compound  symmetry  system  functional  energy of substitution [eV]
Ba1 Pd1 Sb2 Zn1  Cmme  Bi_{Sb} center (4-fold site), substitution level 1/12  r2SCAN  0.4
Ag1 Pt3  I4/mmm  Zn_{Ag} center, substitution level 1/8  r2SCAN  -1.5
Ni3 Y1 Zn2  Cmmm  Ti_{Y} center, substitution level 1/6  PET-OMAD-S (machine-learned potential)  1.4
Pd6 Ta1 Te1  P4/mmm  Fe_{Pd} center (next to 8 Pd and 4 Ta), substitution level 1/24  r2SCAN  0.7